{"formula": "hydroxyl-terminated α-Al₂O₃(0001) at a bridging OH coverage of 15.3 nm⁻²", "case": "surface O atom (bonded to H and Al, and to Mo of the adsorbate; donating an H bond to O; 0.5 Å above the adsorbate-free surface's top heavy atom) beside intact adsorbed MoF6, adsorbate coverage of 0.73 per nm²", "xc": "r²SCAN on r²SCAN+rVV10 geometries", "remark": "a bond of the surface opens", "initial-state Bader charge of O (no core hole) [e]": -1.27}
{"formula": "α-cristobalite SiO2(101) with 4.9 single silanols per nm²", "case": "surface O atom (bonded to H and Si, and to Hf of the adsorbate; donating an H bond to O; level with the adsorbate-free surface's top heavy atom) beside the adsorbed product of the step O-HfCl3* + H2Se → O-HfCl2(SeH)* + HCl (earlier: HfCl4 binds at O-H and loses Cl as HCl), coverage 0.61 per nm²", "xc": "r²SCAN on r²SCAN+rVV10 geometries", "remark": "the product may have lower forms", "initial-state Bader charge of O (no core hole) [e]": -1.48, "net Bader charge of the core-ionized oxygen atom, core-hole charge included [e]": -1.05}
{"formula": "aminated (001)-oriented monoclinic HfO₂ with surface densities of 3.8 nm⁻² for bridging NH₂ and 3.8 nm⁻² for bridging OH", "case": "surface O atom (bonded to 2 Hf, and to Hf of the adsorbate; 0.4 Å below the adsorbate-free surface's top heavy atom) beside the adsorbed product of the step N-H* + HfCl4 → N-HfCl3* + HCl, adsorbate coverage of 0.95 per nm²", "xc": "r²SCAN on r²SCAN+rVV10 geometries", "remark": "the surface is metastable, as it has a lower form; the product may have lower forms", "initial-state Bader charge of O (no core hole) [e]": -1.30, "net Bader charge of the core-ionized oxygen atom, core-hole charge included [e]": -0.80}
{"formula": "O-terminated TiN(111) (1 ML of O on the sites of the next N layer, with H on one third of the O atoms)", "case": "O atom (bonded to C, and to Ti of the surface; accepting an H bond from O) of intact adsorbed hexafluoroacetylacetone (enol), adsorbate coverage of 1.08 per nm²", "xc": "r²SCAN on r²SCAN+rVV10 geometries", "remark": "an idealized termination; a bond of the surface opens", "initial-state Bader charge of O (no core hole) [e]": -1.10, "net Bader charge of the core-ionized oxygen atom, core-hole charge included [e]": -0.69, "Bader electrons gained by the adsorbate upon core-hole creation (overestimates the charge transfer)": 0.54}
{"formula": "Ir(111), with a quarter layer of O in fcc hollows (2×2)", "case": "O atom (bonded to H and C, and to Ir of the surface) of intact adsorbed CF3COOH, coverage 0.98 per nm²", "xc": "r²SCAN on r²SCAN+rVV10 geometries", "remark": "at best metastable, as a reacted form is lower; a bond of the surface opens", "initial-state Bader charge of O (no core hole) [e]": -1.02, "net Bader charge of the core-ionized oxygen atom, core-hole charge included [e]": -0.74, "Bader electrons gained by the adsorbate upon core-hole creation (overestimates the charge transfer)": 0.54}
{"formula": "Si-face 4H-SiC(0001) with 1 ML of H in on-top sites", "case": "O atom (in HO2; bonded to O, and to Si of the surface; accepting an H bond from O) of reacted O3 (split into OH (with H from the slab, on Si) and HO2 (with H from the slab, on Si)), adsorbate coverage of 1.02 per nm²", "xc": "r²SCAN on r²SCAN+rVV10 geometries", "remark": "other products may be lower", "initial-state Bader charge of O (no core hole) [e]": -0.84}
{"formula": "orthorhombic Hf₀.₅Zr₀.₅O₂ film between (001)-oriented tungsten electrodes, with 6.0 extra oxygen atoms per square nanometer", "case": "O atom (bonded to 2 W at 2.07 to 2.54 Å and 2 Zr at 2.09 to 2.18 Å; 1.7 Å into the orthorhombic Hf0.5Zr0.5O2 from the electrode's outer plane that the polarization points towards) in a stack", "xc": "DFT (r2SCAN)", "remark": "one small model of the interface; the stack has a lower, rebuilt form", "ground-state atoms-in-molecules (AIM) charge on O [e]": -1.30, "electron gain Δn at the core-hole site (bands within ~1 eV of E_F)": -0.01}
{"formula": "Si(100)-(2×1), with one H on each dimer atom", "case": "O atom (in Cl2HMoO; bonded to Mo) of reacted MoO2Cl2 (split into Cl2HMoO (with H from the slab, on Si) and O (on Si)), coverage 0.85 per nm²", "xc": "r²SCAN on r²SCAN+rVV10 geometries", "remark": "other products may be lower", "initial-state Bader charge of O (no core hole) [e]": -0.75}
{"formula": "clean MgO(100)", "case": "surface O atom (bonded to 5 Mg, and to C of the adsorbate; 0.1 Å above the adsorbate-free surface's top heavy atom) beside intact adsorbed CO2, adsorbate coverage of 0.71 per nm²", "xc": "r²SCAN on r²SCAN+rVV10 geometries", "initial-state Bader charge of O (no core hole) [e]": -1.42, "net Bader charge of the core-ionized oxygen atom, core-hole charge included [e]": -0.82}
{"formula": "beta-Ga2O3", "sg": "C2/m", "case": "interstitial C, charge 0, on the O site with 3 Ga at 1.84 to 1.94 Å", "xc": "DFT (r2SCAN)", "Bader partial charge q on one oxygen atom lying 1.3 Å from the defect center [e]": -1.25, "Bader partial charge q on one gallium atom lying 1.9 Å from the defect center [e]": 1.74, "Bader partial charge q on one gallium atom lying 2.0 Å from the defect center [e]": 1.82, "Bader partial charge q on one gallium atom lying 2.7 Å from the defect center [e]": 2.00, "average net Bader charge of 4 oxygen atoms at a distance of 2.8 Å from the defect centre [e]": -1.29, "Bader partial charge q on one oxygen atom lying 2.9 Å from the defect center [e]": -1.31}
{"formula": "InGaZnO4", "sg": "P2/m", "case": "Al on Zn's site next to N on O's site, Ga and Zn ordered in rows, charge 0, on the O site with 2 Ga at 1.89 to 1.90 Å and 2 Zn at 1.99 to 2.34 Å", "xc": "DFT (r2SCAN)", "average net Bader charge of 2 oxygen atoms at a distance of 3.9 Å from the defect centre [e]": -1.31, "Bader partial charge q on one oxygen atom lying 4.0 Å from the defect center [e]": -1.28, "Bader partial charge q on one zinc atom lying 4.1 Å from the defect center [e]": 1.33, "Bader partial charge q on one oxygen atom lying 4.4 Å from the defect center [e]": -1.30}
{"formula": "additional O atom in a-Ta₅₀C₂₅N₂₅", "case": "highest transition state along the easiest infinite diffusion path in a single cell, Ta neighbor distances 1.92/2.01/2.09 Å", "xc": "DFT (r2SCAN)", "remark": "a learned potential made the glass", "Bader atomic charge q(O) [e]": -1.25, "approximate partial atomic volume of oxygen [Å³]": 7.4, "largest displacement of any host atom (here C) [Å]": 1.56}
{"formula": "(0001) face of hexagonal-phase La₂O₃ after hydroxylation, with OH at an areal density of 10.0 nm⁻²", "case": "O atom (in CH3O3S; bonded to S, and to La of the surface; accepting an H bond from O) of the adsorbed product of the step OH* + MeSO3H → O3SMe* + H2O, adsorbate coverage of 0.83 per nm²", "xc": "r²SCAN on r²SCAN+rVV10 geometries", "remark": "one of several forms of this termination; the surface is metastable, as it has a lower form; the product may have lower forms", "initial-state Bader charge of O (no core hole) [e]": -1.38}
{"formula": "ordered Hf₀.₅Zr₀.₅O₂", "sg": "#7", "case": "aluminum–aluminum complex (Al_Hf–Al_Hf), polar orthorhombic phase, Hf and Zr in alternate (001) planes, charge -2, atom: O with 1 Al at 1.85 Å and 2 Zr at 2.01 to 2.15 Å, 1.9 Å from the defect", "xc": "DFT (r2SCAN)", "ground-state partial charge on oxygen from Bader analysis [e]": -1.38, "change in O Bader charge relative to the perfect crystal [e]": -0.04}
{"formula": "MIM structure with a monoclinic HfO₂(010) dielectric, TiN(001) electrodes and 3.7 × 10¹⁴ cm⁻² of excess O", "case": "O atom (bonded to 1 Ti at 1.95 Å and 2 Hf at 2.12 to 2.21 Å; 3.1 Å from the defect's centre; 2.1 Å into the monoclinic HfO2(010) from the electrode's outer plane) at C on N's site (in the electrode's outer plane) in a stack", "xc": "DFT (r2SCAN)", "remark": "one small model of the interface", "ground-state atoms-in-molecules (AIM) charge on O [e]": -1.30, "electron gain Δn at the core-hole site (bands within ~1 eV of E_F)": 0.00}
{"formula": "bixbyite In₂O₃", "case": "tungsten–oxygen complex (W_In–Oᵢ), +3 charge state, on the indium site with 6 oxygen neighbors between 2.13 and 2.23 Å", "xc": "DFT (r2SCAN)", "Bader partial charge q on one oxygen atom lying 1.0 Å from the defect center [e]": -0.61, "Bader partial charge q on one oxygen atom lying 1.5 Å from the defect center [e]": -0.66, "Bader partial charge q on one oxygen atom lying 2.0 Å from the defect center [e]": -1.16, "average net Bader charge of 2 oxygen atoms at a distance of 2.1 Å from the defect centre [e]": -1.21, "Bader partial charge q on one oxygen atom lying 2.7 Å from the defect center [e]": -1.21, "Bader partial charge q on one oxygen atom lying 2.9 Å from the defect center [e]": -1.23}